[transition-state theory on RPBE with r2SCAN+rVV10's prefactor] a single Mo adatom on one layer of pseudomorphic Au on Ru(0001) (remark: not checked against measurements; the added element's arrangement is assumed; the prefactor is assumed, and may be tenfold off): rate per path of exchange with a surface atom (25 °C) = 510000 s⁻¹, rate per path of exchange with a surface atom (100 °C) = 9.8e+06 s⁻¹, rate per path of exchange with a surface atom (250 °C) = 2.8e+08 s⁻¹, rate per path of exchange with a surface atom (400 °C) = 1.8e+09 s⁻¹
[transition-state theory on RPBE with PBEsol's prefactor] a single Cu adatom on Cu(100) with Co in a quarter of its top layer (remark: not checked against measurements; the added element's arrangement is assumed; the prefactor is assumed, and may be tenfold off): rate per path of exchange with a surface atom (25 °C) = 3.6 s⁻¹, rate per path of exchange with a surface atom (100 °C) = 930 s⁻¹, rate per path of exchange with a surface atom (250 °C) = 530000 s⁻¹, rate per path of exchange with a surface atom (400 °C) = 1.8e+07 s⁻¹
[transition-state theory on r2SCAN+rVV10] Ir adatom (single) on Ir(111), top layer Ir_3Ag in composition (remark: not checked against measurements; the added element's arrangement is assumed; the prefactor is assumed, and may be tenfold off): rate per path of exchange with a surface atom (25 °C) = 1.4e-06 s⁻¹, rate per path of exchange with a surface atom (100 °C) = 0.0069 s⁻¹, rate per path of exchange with a surface atom (250 °C) = 110 s⁻¹, rate per path of exchange with a surface atom (400 °C) = 23000 s⁻¹
[transition-state theory on PBEsol with r2SCAN+rVV10's prefactor] single Ru adatom on Au(1 ML, pseudomorphic)/W(110) (remark: not checked against measurements; the added element's arrangement is assumed; the prefactor is assumed, and may be tenfold off): rate per path of exchange with a surface atom (25 °C) = 6.3 s⁻¹, rate per path of exchange with a surface atom (100 °C) = 1300 s⁻¹, rate per path of exchange with a surface atom (250 °C) = 620000 s⁻¹, rate per path of exchange with a surface atom (400 °C) = 1.8e+07 s⁻¹
[transition-state theory on PBEsol with r2SCAN+rVV10's prefactor] lone Co adatom on the Sn-alloyed Ta(110) surface, with Sn in 25% of top-layer sites (remark: not checked against measurements; functionals disagree on its spin; the added element's arrangement is assumed; the prefactor is assumed, and may be tenfold off): rate per path of exchange with a surface atom (25 °C) = 190 s⁻¹, rate per path of exchange with a surface atom (100 °C) = 22000 s⁻¹, rate per path of exchange with a surface atom (250 °C) = 4.7e+06 s⁻¹, rate per path of exchange with a surface atom (400 °C) = 9.2e+07 s⁻¹
[transition-state theory on RPBE with r2SCAN+rVV10's prefactor] lone Ru adatom on the Au-alloyed Mo(110) surface, with Au in 25% of top-layer sites (remark: not checked against measurements; the added element's arrangement is assumed; the prefactor is assumed, and may be tenfold off): rate per path of exchange with a surface atom (25 °C) = 5.0 s⁻¹, rate per path of exchange with a surface atom (100 °C) = 1100 s⁻¹, rate per path of exchange with a surface atom (250 °C) = 490000 s⁻¹, rate per path of exchange with a surface atom (400 °C) = 1.5e+07 s⁻¹
[transition-state theory on r2SCAN+rVV10 with RPBE's prefactor] a single Mo adatom on Co(0001) with Pb in a quarter of its top layer (remark: not checked against measurements; the adatom is metastable, as it's lower once it enters or rearranges the surface; the added element's arrangement is assumed; the prefactor is assumed, and may be tenfold off): rate per path of exchange with a surface atom (25 °C) = 2.7e-08 s⁻¹, rate per path of exchange with a surface atom (100 °C) = 0.00028 s⁻¹, rate per path of exchange with a surface atom (250 °C) = 11 s⁻¹, rate per path of exchange with a surface atom (400 °C) = 3700 s⁻¹
[transition-state theory on r2SCAN+rVV10 with PBEsol's prefactor] Rh adatom (single) on Rh(111), top layer Rh_3Pb in composition (remark: not checked against measurements; the slab's magnetism may be an artefact; the added element's arrangement is assumed; the prefactor is assumed, and may be tenfold off): rate per path of exchange with a surface atom (25 °C) = 8.6e-06 s⁻¹, rate per path of exchange with a surface atom (100 °C) = 0.023 s⁻¹, rate per path of exchange with a surface atom (250 °C) = 180 s⁻¹, rate per path of exchange with a surface atom (400 °C) = 26000 s⁻¹
[transition-state theory on RPBE with r2SCAN+rVV10's prefactor] Au(100) with a single Au adatom (remark: the same calculation in r2SCAN+rVV10 missed its lab check on barriers; the prefactor is assumed, and may be tenfold off): rate per path of exchange with a surface atom (25 °C) = 6.8e+08 s⁻¹, rate per path of exchange with a surface atom (100 °C) = 3.5e+09 s⁻¹, rate per path of exchange with a surface atom (250 °C) = 2.2e+10 s⁻¹, rate per path of exchange with a surface atom (400 °C) = 6.3e+10 s⁻¹